First-principles data

formula	symmetry	case	functional	result
orthorhombic lead(II) oxide	-	-	r2SCAN+rVV10	longest distance from O to its first shell of neighbours 2.470 Å
C6H8O4	P1, #1	+2.4% (010) biaxial strain	HSE06+D3	longest distance from O to its first shell of neighbours 1.435 Å
Sr2Fe2O5	Pbcm	+1.6% uniaxial strain along [010]	r²SCAN	longest distance from O to its first shell of neighbours 1.979 Å; mean transverse strain -0.353 %
ZnCuS2O8	C2/m, #12	+1.5% (001) biaxial strain	HSE	longest distance from O to its first shell of neighbours 1.487 Å; strain normal to the (001) plane -1.102 %
C5H6IN3O2	P2_12_12_1, #19	pressurized to 2 GPa	r2SCAN+D3(BJ)	longest distance from O to its first shell of neighbours 1.231 Å; change in volume -10.58 %
CuCaO2	Cmmm, #65	+1.5% (010) biaxial strain	r²SCAN	longest distance from O to its first shell of neighbours 1.961 Å; strain normal to the (010) plane -0.484 %
calcium ferrite-type CaAl2O4	-	pressurized to 8 GPa	r²SCAN	longest distance from O to its first shell of neighbours 1.953 Å; change in volume -3.537 %
SnSb2O6	C2/c	-0.8% biaxial strain in the (001) plane	r²SCAN	longest distance from O to its first shell of neighbours 2.089 Å; strain normal to the (001) plane 0.574 %
C13H10N4O5	C2	at 0.5 GPa	r2SCAN+D3(BJ)	longest distance from O to its first shell of neighbours 1.233 Å; change in volume -2.853 %
MnC18N5H16O4	P-1	-	r2SCAN+rVV10	longest distance from O to its first shell of neighbours 1.463 Å
B2S2O9	C2, #5	+1% (001) biaxial strain	HSE06+D3	longest distance from O to its first shell of neighbours 1.513 Å; strain normal to the (001) plane -0.693 %
C10H22MgN4O16P4	P-1, #2	pressurized to 8 GPa	rVV10	longest distance from O to its first shell of neighbours 1.759 Å; change in volume -16.78 %
NbTa3O10	Cm, #8	-0.8% (001) biaxial strain	HSE	longest distance from O to its first shell of neighbours 2.212 Å; strain normal to the (001) plane 0.526 %
XeC2O4F2	C2/m, #12	pressurized to 6 GPa	rVV10	longest distance from O to its first shell of neighbours 1.170 Å; change in volume -20.70 %
Zn4Si3GeO12	P-1, #2	pressurized to 7.5 GPa	HSE	longest distance from O to its first shell of neighbours 2.143 Å; change in volume -2.642 %
PdCo2SiO4	Fmm2, #42	-	r²SCAN	longest distance from O to its first shell of neighbours 1.640 Å